According to PBEsol+D3, a (0 0 1) slab of monoclinic GeSiO4 (P21/c) (7.1 Å thick film) (remark: doubtful: it includes the strain energy of another functional's geometry) has a specific surface energy of 2.26 J m⁻².
At the PBEsol level, the (111) surface of MnCo3 (Pm-3m) (5.9 Å film) (remark: doubtful) shows a specific surface energy of 2.87 J m⁻².
According to WC, the (11-20) surface of HgMg3S3Se (P3m1) (8.3 Å film) (remark: doubtful: it includes the strain energy of another functional's geometry) has a specific surface energy of 0.52 J m⁻².
At the PBEsol level, a (10-10) slab of rhombohedral tantalum niobium carbide (TaNbC2) (R-3m) (3.6 Å thick film) shows a specific surface energy of 3.11 J m⁻².
At the PBEsol level, the (11-20) surface of CoFe (P-6m2) (8.6 Å film) (remark: doubtful: it includes the strain energy of another functional's geometry) shows a specific surface energy of 3.82 J m⁻².
According to RPBE, a (10-10) slab of hexagonal tungsten nitride (WN) (P63mc) (7.5 Å thick film) (remark: doubtful: it includes the strain energy of another functional's geometry) has a specific surface energy of 1.06 J m⁻².
According to PBE, a (11-20) slab of trigonal magnesium cadmium zinc oxide (MgCdZn2O4) (P3m1) (5.0 Å thick film) has a specific surface energy of 0.87 J m⁻².
At the r2SCAN level, the (010) surface of BaSrRh4Ge4 (C2/m) (8.4 Å film) (remark: doubtful: it includes the strain energy of another functional's geometry) shows a specific surface energy of 1.24 J m⁻².
According to PET-MAD-S 1.6 (machine-learned potential), a (11-20) slab of trigonal GaAlNP (P3m1) (5.3 Å thick film) has a specific surface energy of 0.72 J m⁻².
According to r2SCAN, a (1 1 0) slab of cubic AlAs (10.1 Å thick film) (remark: doubtful: it includes the strain energy of another functional's geometry) has a specific surface energy of 0.86 J m⁻².
According to r2SCAN+SOC, the (110) surface of ThS (Fm-3m) (10.0 Å film) (remark: doubtful: it includes the strain energy of another functional's geometry) has a specific surface energy of 1.31 J m⁻².
According to PBEsol, a (1 0 0) slab of monoclinic intermetallic Co2Cu (C2/m) (9.0 Å thick film) (remark: doubtful: it includes the strain energy of another functional's geometry) has a specific surface energy of 2.41 J m⁻².
According to PBE, a (1 0 0) slab of tetragonal intermetallic ZrGa3 (I4/mmm) (5.9 Å thick film) has a specific surface energy of 1.45 J m⁻².
At the PET-OMAD-S (machine-learned potential) level, a (0 1 0) slab of monoclinic platinum palladium silicide (PtPdSi2) (P21/m) (5.4 Å thick film) shows a specific surface energy of 1.60 J m⁻².
According to PBE, a (11-20) slab of hexagonal Al2CO (P-6m2) (6.9 Å thick film) has a specific surface energy of 1.16 J m⁻².
At the r2SCAN level, a (11-20) slab of rhombohedral In2NP (R3m) (3.8 Å thick film) (remark: doubtful: it includes the strain energy of another functional's geometry) shows a specific surface energy of 0.54 J m⁻².